Simulation summary

- isolated Bi adatom at the B-type step (triangular microfacet) on Al(111): transition-state theory on r2SCAN+rVV10 (remark: this method missed its lab check on barriers) k_terrace per path for hopping (T = 25 °C) 3e+09 s⁻¹, k_terrace per path for hopping (T = 100 °C) 1e+10 s⁻¹, k_terrace per path for hopping (T = 250 °C) 4.2e+10 s⁻¹
- single Ag atom adsorbed at an A-type, square-microfaceted step of Ru(0001): transition-state theory on r2SCAN+rVV10 with PBEsol's prefactor (remark: this method missed its lab check on barriers; the slab's magnetism may be an artefact; only a scale, as the barrier is under 3 kT) k_terrace per path for hopping (T = 25 °C) 6.4e+10 s⁻¹, k_terrace per path for hopping (T = 100 °C) 1.1e+11 s⁻¹, k_terrace per path for hopping (T = 250 °C) 2.2e+11 s⁻¹, k_terrace per path for hopping (T = 400 °C) 3.2e+11 s⁻¹
- single Fe atom adsorbed at an A-type, square-microfaceted step of Os(0001): transition-state theory on r2SCAN+rVV10 (remark: this method missed its lab check on barriers) k_terrace per path for hopping (T = 25 °C) 4.2e+07 s⁻¹, k_terrace per path for hopping (T = 100 °C) 4e+08 s⁻¹, k_terrace per path for hopping (T = 250 °C) 5.2e+09 s⁻¹, k_terrace per path for hopping (T = 400 °C) 2.1e+10 s⁻¹
- single Ti adatom at a close-packed step of Ta(110): transition-state theory on r2SCAN+rVV10 with PBEsol's prefactor (remark: this method missed its lab check on barriers; functionals disagree on its spin; the slab's magnetism may be an artefact) k_terrace per path for hopping (T = 25 °C) 2.6e+09 s⁻¹, k_terrace per path for hopping (T = 100 °C) 1e+10 s⁻¹, k_terrace per path for hopping (T = 250 °C) 4.8e+10 s⁻¹, k_terrace per path for hopping (T = 400 °C) 1.1e+11 s⁻¹
- single Ti atom adsorbed at an A-type, square-microfaceted step of Pd(111): transition-state theory on r2SCAN+rVV10 with PBEsol's prefactor (remark: this method missed its lab check on barriers; the adatom is metastable, as it's lower once it enters or rearranges the surface; the slab's magnetism may be an artefact; only a scale, as the barrier is under 3 kT) k_terrace per path for hopping (T = 100 °C) 2.4e+11 s⁻¹, k_terrace per path for hopping (T = 250 °C) 5.5e+11 s⁻¹, k_terrace per path for hopping (T = 400 °C) 8.5e+11 s⁻¹
- single Bi atom adsorbed at an A-type, square-microfaceted step of Re(0001): transition-state theory on RPBE with r2SCAN+rVV10's prefactor (remark: the same calculation in r2SCAN+rVV10 missed its lab check on barriers; only a scale, as the barrier is under 3 kT) k_terrace per path for hopping (T = 25 °C) 1.4e+11 s⁻¹, k_terrace per path for hopping (T = 100 °C) 1.9e+11 s⁻¹, k_terrace per path for hopping (T = 250 °C) 2.8e+11 s⁻¹, k_terrace per path for hopping (T = 400 °C) 3.5e+11 s⁻¹
- isolated Ir adatom at the B-type step (triangular microfacet) on Zr(0001): transition-state theory on r2SCAN+rVV10 with PBEsol's prefactor (remark: this method missed its lab check on barriers; the slab's magnetism may be an artefact) k_terrace per path for hopping (T = 25 °C) 1.9e+06 s⁻¹, k_terrace per path for hopping (T = 100 °C) 3.4e+07 s⁻¹, k_terrace per path for hopping (T = 250 °C) 8.7e+08 s⁻¹, k_terrace per path for hopping (T = 400 °C) 5.3e+09 s⁻¹
- single Pd adatom at a close-packed step of Au(100): transition-state theory on RPBE with r2SCAN+rVV10's prefactor (remark: the same calculation in r2SCAN+rVV10 missed its lab check on barriers) k_terrace per path for hopping (T = 25 °C) 0.46 s⁻¹, k_terrace per path for hopping (T = 100 °C) 170 s⁻¹, k_terrace per path for hopping (T = 250 °C) 150000 s⁻¹, k_terrace per path for hopping (T = 400 °C) 6.4e+06 s⁻¹
- single Al adatom at a close-packed step of Pt(100): transition-state theory on RPBE with r2SCAN+rVV10's prefactor (remark: the same calculation in r2SCAN+rVV10 missed its lab check on barriers) k_terrace per path for hopping (T = 25 °C) 6.2e-08 s⁻¹, k_terrace per path for hopping (T = 100 °C) 0.00069 s⁻¹, k_terrace per path for hopping (T = 250 °C) 28 s⁻¹, k_terrace per path for hopping (T = 400 °C) 10000 s⁻¹
- one adsorbed Ti atom at a B-type step (triangular, {111}-like step face) on Ti(0001): transition-state theory on RPBE with PBEsol's prefactor (remark: the same calculation in r2SCAN+rVV10 missed its lab check on barriers; functionals disagree on its spin; only a scale, as the barrier is under 3 kT) k_terrace per path for hopping (T = 25 °C) 5.6e+11 s⁻¹, k_terrace per path for hopping (T = 100 °C) 6.7e+11 s⁻¹, k_terrace per path for hopping (T = 250 °C) 8.3e+11 s⁻¹, k_terrace per path for hopping (T = 400 °C) 9.3e+11 s⁻¹
- a single Nb adatom at a close-packed step of Ag(100): transition-state theory on RPBE with r2SCAN+rVV10's prefactor (remark: the same calculation in r2SCAN+rVV10 missed its lab check on barriers; the adatom is metastable, as it's lower once it enters or rearranges the surface) k_terrace per path for hopping (T = 25 °C) 440 s⁻¹, k_terrace per path for hopping (T = 100 °C) 41000 s⁻¹, k_terrace per path for hopping (T = 250 °C) 7.3e+06 s⁻¹, k_terrace per path for hopping (T = 400 °C) 1.3e+08 s⁻¹
- single Mn atom adsorbed at an A-type, square-microfaceted step of Mg(0001): transition-state theory on r2SCAN+rVV10 (remark: this method missed its lab check on barriers; the adatom is metastable, as it's lower once it enters or rearranges the surface; only a scale, as the barrier is under 3 kT) k_terrace per path for hopping (T = 25 °C) 8.9e+11 s⁻¹, k_terrace per path for hopping (T = 100 °C) 9.6e+11 s⁻¹, k_terrace per path for hopping (T = 250 °C) 1e+12 s⁻¹, k_terrace per path for hopping (T = 400 °C) 1.1e+12 s⁻¹